{"compound": "BaCaZnBi2", "space_group": "Cmc21", "system": "+1.5% biaxial strain in the (001) plane", "method": "HSE06 hybrid DFT", "computed direct band gap [eV]": 0.488}
{"compound": "PdAgMn4Nb6", "space_group": "I4/mmm", "method": "WC", "remark": "doubtful: it includes the strain energy of another functional's geometry", "energy relative to the composition-weighted average of Nb3Mn2Pd and Nb3Mn2Ag in their P4/mmm forms [meV/atom]": 3.602}
{"compound": "SnHf2SSe5", "space_group": "Cm", "system": "+1% uniaxial strain along [010]", "method": "PET-OMat-S+D3(BJ) (machine-learned potential)", "remark": "without LO-TO splitting", "highest optical phonon frequency at Γ [cm-1]": 288}
{"compound": "TiSi (titanium monosilicide)", "space_group": "Fm-3m", "method": "PBEsol+DMFT", "largest lasting magnetic moment of any d shell in the paramagnetic regime [μB]": 0.000, "largest instantaneous d-shell magnetic moment [μB]": 1.570, "m*/m_band": 1.100}
{"compound": "ordered Hf0.5Zr1.5P", "space_group": "I4mm", "method": "MACE-MPA-0 (machine-learned potential)", "mean atomic volume [Å³/atom]": 18}
{"compound": "BaTlS6I", "space_group": "P-6m2", "method": "r2SCAN meta-GGA", "formation energy per atom [eV per atom]": -0.6}
{"compound": "ordered CaMg0.5Zn0.5Ga2Al", "space_group": "C222", "method": "r²SCAN+SOC", "N(E) within ~0.4 eV of E_F [states/eV per atom]": 0.219, "energy relative to the composition-weighted average of CaMgGa2Al and CaZnGa2Al in their I-4m2 forms [meV/atom]": 6.123}
{"compound": "hcp palladium", "experimental value": "Pd (Fm-3m): plasma energy 6.5 eV (crystalline, Drude range up to 0.16 eV, damping 0.16 eV, optical)", "method": "DFT-LDA", "N(E) within ~0.4 eV of E_F [states/eV per atom]": 1.860, "direction-averaged Drude plasma frequency [eV]": 6.767, "ω_p ∥ c [eV]": 6.873, "(ρλ)_avg over directions [10⁻¹⁶ Ω m²]": 3.896, "bulk resistivity × MFP, basal plane [10⁻¹⁶ Ω m²]": 3.721, "ρ_0 × λ (∥ c) [10⁻¹⁶ Ω m²]": 4.302}
{"compound": "Ga2Al2P3N", "space_group": "P3m1", "method": "DFT (PBEsol)", "G_Hill [GPa]": 44.59, "Young's modulus E in the Hill approximation [GPa]": 115.5, "c11 [GPa]": 147.3, "c12 [GPa]": 69.44, "c13 [GPa]": 53.52, "c33 [GPa]": 205.1}
{"compound": "InZr5", "space_group": "P-62m", "method": "DFT (PBEsol)", "N(E) within ~0.2 eV of E_F [states/eV per atom]": 0.851, "G_Hill [GPa]": 46.26, "Young's modulus E in the Hill approximation [GPa]": 120.5, "c11 [GPa]": 163.2, "c12 [GPa]": 63.12, "c13 [GPa]": 72.32}
{"compound": "LuSbI6", "space_group": "C2", "system": "+2% biaxial strain in the (001) plane", "method": "TPSS", "computed direct band gap [eV]": 2.656}
{"compound": "ordered Mg0.4Zn0.6Te", "space_group": "I-4m2", "system": "-0.75% uniaxial strain along [110]", "method": "r2SCAN meta-GGA", "energy difference ΔE with respect to the unstrained lattice [meV/atom]": 0.174, "stress along the uniaxial loading direction (positive for tension) [GPa]": -0.241}
{"compound": "InGaAsP", "space_group": "Cc", "method": "DFT (PBEsol)", "formation energy per atom [eV per atom]": -0.3}
{"compound": "MgZn2SeTe2", "space_group": "Imm2", "system": "+4.5% shear strain between [100] and [010]", "method": "TASK", "computed energy band gap [eV]": 3.1}
{"compound": "BeK4P2", "space_group": "R-3m", "method": "r2SCAN meta-GGA", "highest phonon frequency at q = 0 for the cell used in the calculation [cm-1]": 872.8}
{"compound": "ordered Sr2In0.5Ga2.5Si", "space_group": "Imm2", "system": "on the lattice of Ba4InGa5Si2", "method": "HSE12s", "N(E) within ~0.4 eV of E_F [states/eV per atom]": 0.326}